We ran GAM on hexagonal NbIrZn [P-6m2] and found that its resistivity times mean free path, ρλ (in the basal plane) is 10.87 10⁻¹⁶ Ω m² and its resistivity times mean free path, ρλ (along c) is 6.872 10⁻¹⁶ Ω m².

We ran PBEsol on trigonal NiTeSe [P3m1] and found that its resistivity times mean free path, ρλ (in the basal plane) is 13.55 10⁻¹⁶ Ω m² and its resistivity times mean free path, ρλ (along c) is 13.68 10⁻¹⁶ Ω m².

When tetragonal ordered Cd<sub>0.5</sub>Zn<sub>0.5</sub>Au [P4/mmm] is calculated with PBEsol, the resistivity times mean free path, ρλ (in the basal plane) is 8.750 10⁻¹⁶ Ω m² and the resistivity times mean free path, ρλ (along c) is 9.032 10⁻¹⁶ Ω m².

We ran PBEsol on tetragonal Ti<sub>3</sub>Zn<sub>2</sub>Ga [P4/mmm] and found that its resistivity times mean free path, ρλ (in the basal plane) is 7.601 10⁻¹⁶ Ω m², its resistivity times mean free path, ρλ (along c) is 18.77 10⁻¹⁶ Ω m² and its Poisson's ratio (Hill average) is 0.306.

We ran PBEsol on rhombohedral Sr<sub>2</sub>Ir<sub>3</sub>Ag [R-3m] and found that its resistivity times mean free path, ρλ (in the basal plane) is 10.53 10⁻¹⁶ Ω m², its resistivity times mean free path, ρλ (along c) is 35.40 10⁻¹⁶ Ω m², its Poisson's ratio (Hill average) is 0.348, its longitudinal speed of sound in a polycrystal is 3.960 km/s, its transverse speed of sound in a polycrystal is 1.913 km/s and its elastic Debye temperature is 238.7 K.

When tetragonal Ni<sub>3</sub>Sn [I4/mmm] is calculated with r2SCAN+rVV10, the resistivity times mean free path, ρλ (in the basal plane) is 12.78 10⁻¹⁶ Ω m², the resistivity times mean free path, ρλ (along c) is 6.029 10⁻¹⁶ Ω m² and the energy relative to the Pm-3m structure is 22.61 meV/atom.

We ran PBEsol on rhombohedral Hf<sub>2</sub>V<sub>3</sub>Cu [R-3m] and found that its resistivity times mean free path, ρλ (in the basal plane) is 9.600 10⁻¹⁶ Ω m², its resistivity times mean free path, ρλ (along c) is 12.46 10⁻¹⁶ Ω m², its Poisson's ratio (Hill average) is 0.313, its longitudinal speed of sound in a polycrystal is 4.967 km/s, its transverse speed of sound in a polycrystal is 2.591 km/s and its elastic Debye temperature is 346.9 K.

We ran PBEsol on LaYPd2 [P4/mmm] (on the lattice of LaYAg2) and found that its resistivity times mean free path, ρλ (in the basal plane) is 9.963 10⁻¹⁶ Ω m² and its resistivity times mean free path, ρλ (along c) is 11.19 10⁻¹⁶ Ω m².

We ran SG4 on TaCo2Cu [P4/mmm] and found that its resistivity times mean free path, ρλ (in the basal plane) is 33.04 10⁻¹⁶ Ω m² and its resistivity times mean free path, ρλ (along c) is 38.72 10⁻¹⁶ Ω m².

We ran PBEsol on tetragonal YHfCu<sub>2</sub> [P4/mmm] (keeping the YHfZn<sub>2</sub> lattice) and found that its resistivity times mean free path, ρλ (in the basal plane) is 10.86 10⁻¹⁶ Ω m² and its resistivity times mean free path, ρλ (along c) is 15.50 10⁻¹⁶ Ω m².

When tetragonal AgSn<sub>3</sub> [P4/mmm] is calculated with PBEsol, the resistivity times mean free path, ρλ (in the basal plane) is 8.471 10⁻¹⁶ Ω m², the Poisson's ratio (Hill average) is 0.439 and the longitudinal speed of sound in a polycrystal is 2.913 km/s.

When Pd2AuIn [P4/mmm] is calculated with PBEsol, the resistivity times mean free path, ρλ (in the basal plane) is 28.68 10⁻¹⁶ Ω m², the resistivity times mean free path, ρλ (along c) is 19.74 10⁻¹⁶ Ω m², the Poisson's ratio (Hill average) is 0.337, the longitudinal speed of sound in a polycrystal is 4.307 km/s, the transverse speed of sound in a polycrystal is 2.138 km/s and the elastic Debye temperature is 282.1 K.

We ran r2SCAN on B1 zirconium nitride (uniaxially strained by +3% along [111]) and found that its resistivity times mean free path, ρλ (in the basal plane) is 7.055 10⁻¹⁶ Ω m², its resistivity times mean free path, ρλ (along c) is 7.014 10⁻¹⁶ Ω m², its energy relative to the unstrained cell is 11.15 meV/atom and its uniaxial stress, positive in tension is 9.943 GPa.

When tetragonal NiZnSi [P4<sub>2</sub>/mmc] is calculated with PBEsol, the resistivity times mean free path, ρλ (in the basal plane) is 7.915 10⁻¹⁶ Ω m², the resistivity times mean free path, ρλ (along c) is 8.517 10⁻¹⁶ Ω m², the Poisson's ratio (Hill average) is 0.329, the longitudinal speed of sound in a polycrystal is 5.871 km/s, the transverse speed of sound in a polycrystal is 2.962 km/s and the elastic Debye temperature is 413.5 K.

When VTaCO [P-6m2] is calculated with r2SCAN, the resistivity times mean free path, ρλ (in the basal plane) is 11.96 10⁻¹⁶ Ω m² and the resistivity times mean free path, ρλ (along c) is 9.030 10⁻¹⁶ Ω m².

We ran PBEsol on tetragonal ScLa<sub>2</sub>Zn<sub>3</sub> [P4/mmm] and found that its resistivity times mean free path, ρλ (in the basal plane) is 10.78 10⁻¹⁶ Ω m², its resistivity times mean free path, ρλ (along c) is 19.57 10⁻¹⁶ Ω m², its Poisson's ratio (Hill average) is 0.308, its longitudinal speed of sound in a polycrystal is 3.843 km/s, its transverse speed of sound in a polycrystal is 2.022 km/s and its elastic Debye temperature is 238.8 K.